First-principles data

crystal, space group, functional, remark, "E_mix (ref. PtOSe and PtOS, both P3m1) [meV per atom]"
Pt2O2SeS, Pm, DFT-LDA, doubtful: it includes the strain energy of another functional's geometry, -0.352